Crystal, Symmetry, System, Theory, Remark, Result
C10H10O4Te2, P-1, at 1.5 GPa, evGW0@r2SCAN, -, calculated minimum direct band gap 4.914 eV
Ag₂MgSnSTe₃, Cc, -, HSE06, -, mean atomic volume 31 Å^3/atom
Pb₂SnSiP₄, I-4, -, PBEsol, -, lowest optical phonon frequency at Γ (imaginary shown as negative) 31.36 cm⁻¹
LuFe₂CoC, P4/mmm, in the ScFe₂CoC lattice, PBEsol, -, net magnetization 0.1 Bohr magnetons per atom
Ag₅RhPt₂, P3m1, in the Fe₅RhPt₂ lattice, r²SCAN, -, calculated VBM–CBM gap 0.0 eV
Zn3Al2S5Se, R3, "+3% biaxial strain in the (0001) plane, other dimensions held", r²SCAN, -, median ħω of optical transitions 6.757 eV; strain energy per atom 12.80 meV atom⁻¹; average of the two in-plane principal stresses (tension taken as positive) 3.198 GPa
Cd₈Mg₂SeSTe₈, P1, pressurized to 3 GPa, PBEsol, -, mean atomic volume 30 Å^3/atom
NiZn₇, Fm-3m, -, SevenNet-0 (machine-learned potential), without LO-TO splitting, top zone-centre optical mode 204 cm⁻¹
NaLiGaSbS4, P2/m, -, PET-OMAD-S (machine-learned potential), -, mean atomic volume 19 Å^3/atom
InGa₄P₄Sb, Imm2, under biaxial strain of -2% in the (001) plane, PET-MAD-S 1.6+D3(BJ) (machine-learned potential), -, mean atomic volume 22 Å^3/atom
TaPd4, I4/m, -, r²SCAN, -, ΔH_f -0.4 eV/atom
CsHS (cesium bisulfide), P2₁/m, -, PBEsol, -, effective mass of electrons 0.38 m_0